At the transition-state theory on r2SCAN+rVV10 level, the reaction O-[C4H12NSi]* + WF6 → O-WF5* + [C4H12NSi]F at a full inhibitor layer of bis(dimethylamino)dimethylsilane (bound by SiMe2(NMe2)2 + H* → SiC4H12N* + C2H7N; 2.1 per nm²) on amorphous SiO2 with 4.1 OH per nm² (1.45 nm² cell, gas at 10 Pa) (remark: not checked against measurements; one patch of a glass that a learned potential made; the slab has a lower form; with estimated vibrations) shows a log10 of the net turnover frequency in s⁻¹ at 250 °C, neglecting competing reactions of -12.4, a log10 of the net turnover frequency in s⁻¹ at 400 °C, neglecting competing reactions of -9.9 and a log10 of the net turnover frequency in s⁻¹ at 550 °C, neglecting competing reactions of -8.3.

According to transition-state theory on HSE06-D3(BJ)//r2SCAN+rVV10, the reaction RuO4 → RuO4* (in which the surface's Si-N bond parts) at a full inhibitor layer of acetic acid (bound by AcOH + NH2* → C2H3O2* + NH3; 4.3 per nm²) on amorphous Si3N4 with 4.3 NH2 and 4.3 NH per nm² (1.16 nm² cell, gas at 10 Pa) (remark: not checked against measurements; from a constrained structure, not a true saddle; its edge-sharing tetrahedra may be unusually reactive; its electronic state is in doubt; one patch of a glass that a learned potential made; the final products' energy is unknown; the slab has a lower form; with estimated vibrations) has a log10 of the net turnover frequency in s⁻¹ at 150 °C, neglecting competing reactions of -37.5, a log10 of the net turnover frequency in s⁻¹ at 250 °C, neglecting competing reactions of -30.2 and a log10 of the net turnover frequency in s⁻¹ at 350 °C, neglecting competing reactions of -25.2.

At the transition-state theory on r2SCAN+rVV10 level, the reaction Hf(MeCp)2Me(OMe) → C14H19HfO* + H* (by C-H scission; Hf(MeCp)2Me(OMe) = methoxo(methyl)bis(methylcyclopentadienyl)hafnium) at a full inhibitor layer of 3-hexyne (bound by hexyne → C6H9* + ½ H2; 3.2 per nm²) on bare Ru(0001) surface (surface cell area 1.57 nm², p = 10 Pa) (remark: not checked against measurements; a product has no bond to the surface, and might desorb; assumes that the H is carried off; with estimated vibrations) shows a log10 of the net turnover frequency in s⁻¹ at 150 °C, neglecting competing reactions of -18.2, a log10 of the net turnover frequency in s⁻¹ at 250 °C, neglecting competing reactions of -15.6 and a log10 of the net turnover frequency in s⁻¹ at 350 °C, neglecting competing reactions of -13.8.